C on O's site with added H near the interface of amorphous SiO2 on amorphous InGaZnO4, 4.0 Å into the amorphous InGaZnO4 from interface 1 by r²SCAN (remark: one site in one model; includes a wider rearrangement of the stack; an unsure charge correction; the passivant doesn't stay bonded at the defect; not checked against measurements) -> Eb(H) referenced to H interstitial 6.0 Å inside a-InGaZnO₄, bound > 0, EF = EV of a-InGaZnO₄ 0.52 eV, binding energy versus interstitial H 6.0 Å into amorphous InGaZnO₄, positive if bound, EF at the center of the a-InGaZnO₄ band gap 0.52 eV, energy to release H to an interstitial site 6.0 Å into amorphous InGaZnO₄, Fermi level at the CBM of amorphous InGaZnO₄ 0.33 eV